Calculated properties

r2SCAN+rVV10 gives Au<sub>2</sub>Sb<sub>3</sub>Xe<sub>2</sub>F<sub>19</sub> [P-1] an E<sub>f</sub> of -1.97 eV/atom.